Q: What does DFT-PBEsol give for HfRhSi (No. 189)?
A: The formation enthalpy is -1.10 eV per atom.

Q: What does revPBE give for V(H) (q = 0) in a sheet of lithium hydroxide (LiOH) (pure-element reservoirs, 24-atom supercell) (remark: doubtful: it includes the strain energy of another functional's geometry)?
A: The E_form is 2.87 eV.

Task: estimate the DFT-PBEsol result for the (110) surface of YPtZn (I4mm) (9.9 Å film).
Answer: workfunction 3.59 eV

Q: What does DFT-r2SCAN give for Ga3Al3As5Sb (No. 156)?
A: The a-axis lattice constant is 4.068 angstrom and the unit-cell parameter c is 19.92 angstrom.

Task: estimate the DFT-PBE result for V(B) (q = 0) in TiMn2B6 (No. 166) (36-atom supercell).
Answer: average outward breathing displacement of the defect's nearest neighbours -0.042 angstrom and maximum host-atom displacement Δr_max 0.071 angstrom

Task: estimate the DFT-HSE06 result for the (001) surface of CuTaS3 (Pnma) (17.5 Å film).
Answer: CBM depth below vacuum 4.96 eV

Q: What does SevenNet-0 (machine-learned potential) give for N(O) (site 3 of 6) in Ta3NbO10 (No. 38) (1/20 substitution)?
A: The substitutional energy is 4.92 eV.

Q: What does DFT-HSE06 give for P substituting for Se in a sheet of Sb2SeTe2 (25% P)?
A: The calculated maximum bandgap in the neighbourhood of the Fermi energy is 1.040 eV and the calculated HOMO-LUMO gap is 0.000 eV.

Experiment gives InN (P63mc) a band gap of 0.7 eV (300 K, direct).
Q: What does DFT-HSE06 give for wurtzite indium nitride?
A: The calculated E_gap is 0.75 eV.

Task: estimate the DFT-PBE result for Ga3As2Bi(100) (No. 119) (8.5 Å slab).
Answer: mean nearest-neighbour (NN) spacing 2.531 angstrom, z_max − z_min of the slab's atomic positions 7.010 angstrom and minimum interatomic distance 2.461 angstrom

Task: estimate the DFT-r2SCAN result for ZnSnAsSb(11-20) (No. 160) (10.6 Å slab).
Answer: CBM depth below vacuum 4.52 eV

Task: estimate the DFT-PBE result for Al8C3Si3 (No. 8).
Answer: formation enthalpy 0.15 eV per atom